Within ωB97X-D3(BJ), gaseous Ti(SH)4⁺ (doublet, cation of: tetrakis(sulfanyl)titanium) is found to have a shortest Ti-S distance (center to ligand) of 2.210 Å, a longest Ti-S distance (center to ligand) of 2.317 Å, a smallest S-Ti-S angle of 77 degrees and a largest S-Ti-S angle of 121 degrees.